PBEsol predicts that orthorhombic BaIr$_2$Ga$_5$ (Immm, orthorhombic) has a bulk modulus B$_0$ of 54 GPa.
MACE-MPA-0 (machine-learned potential) gives orthorhombic NiAgCuAl (Pmmm, orthorhombic) a bulk modulus B$_0$ of 135 GPa.
PBEsol gives tetragonal V$_2$CrMo (P4/mmm, tetragonal) a bulk modulus B$_0$ of 238 GPa.
PET-OMat-S (machine-learned potential) gives Co4Al3Si (R3) a bulk modulus B$_0$ of 172 GPa.